vdW-DF2 predicts that CpH adsorbed on Ir(111), with a quarter layer of O in fcc hollows (2×2) (undissociated, 0.98 molecules/nm²) (remark: a bond of the surface opens) has a shortest adsorbate–surface C–O distance of 1.46 Å.